DFT results

We ran r²SCAN+rVV10 on BeCdGe2As4 (I-42m) and found that its magnetic moment per atom is 0.00 μB per atom.
We ran r2SCAN on Y3Ir3Zn (Cmcm) and found that its magnetic moment per atom is 0.00 μB per atom.
When B2 WMo (Pm-3m) is calculated with r2SCAN, the shear modulus μ is 145 GPa and the elastic modulus is 374 GPa.
When Ge2As2Te5 (P-3m1) is calculated with HSE06, the calculated smallest valence-to-conduction band separation at the same k-point is 0.62 eV.
When Al5As3S3 (Cm) is calculated with r²SCAN+rVV10, the formation energy from the elements is -0.85 eV atom⁻¹.
We ran r²SCAN with the coupling to phonons on Sc3Ni2Zn3 (P-62m) and found that its γ (r2SCAN) is 20.71 mJ/(mol K²).
When LiMnFeF6 (P321) is calculated with r²SCAN+U, the ρ is 3.72 g/cm³ and the energy above the convex hull of competing phases is 12 meV atom⁻¹.
We ran r2SCAN on K3GaO3 (C2/m) and found that its Debye-averaged speed of sound is 2.63 km s⁻¹, its longitudinal sound velocity along the fastest direction is 5.65 km s⁻¹, its minimum acoustic velocity v_min over all propagation directions is 1.59 km s⁻¹, its acoustic impedance Z (polycrystal) is 14.7 MRayl and its κ_min (Cahill, 300 K) is 0.72 W/m-K.
When ordered HgSe0.25S0.75 (Pmn21) is calculated with Boltzmann equation in r²SCAN+rVV10, the average frequency-normalised phonon broadening at 300 K from r2SCAN including dispersion interactions is 15.8 %.
When the (100) LiLa3Ti4O12 surface (Cm) is calculated with r²SCAN+rVV10, the surface energy per unit area is 1.43 J m-2.
When Hf6RuBi2 (P-62m) (gap: HSE06) is calculated with r²SCAN, with independent particles, the layer thickness d (OD = 3, λ = 193 nm) is 45 nm, the real part of the film's complex refractive index at 193 nm is 1.75 and the film extinction coefficient at 193 nm is 2.35.
We ran r2SCAN on post-perovskite NaIrO3 and found that its bulk modulus B is 112 GPa.
When Cs2SnP2 (Ibam) is calculated with HSEsol, the V/N is 36.1 Å3/atom.
When Cu2HgSiSeS3 (Cm) is calculated with strained cells' stresses (r²SCAN), the P-wave modulus M as provided to AMSET is 115 GPa.
When Ba4Cu2O7 (P21/c) is calculated with Boltzmann equation in r²SCAN+U, the relative contribution of phonon coherences to the lattice thermal conductivity at 300 K (BTE, r2SCAN+U) is 6.54 %, the κ_lat anisotropy ratio (max/min) at 300 K from BTE calculations using r2SCAN with a Hubbard U correction is 1.03, the κ_lat along the lowest-conductivity axis (T = 300 K, BTE, r²SCAN+U) is 3.82 W/m-K, the mean relative phonon linewidth at 300 K (r2SCAN+U) is 2.8 % and the mean phonon thermal conductivity κph at 300 K calculated using r2SCAN with a Hubbard U correction is 3.88 W/m-K.
We ran r²SCAN+rVV10 on Ge2TeS2 (Cc) and found that its frequency of the lowest Γ-point optical mode is 40 cm-1, its maximum zone-center phonon frequency with LO-TO splitting is 417 cm-1 and its mean wavenumber of the polar vibrational modes is 143 cm-1.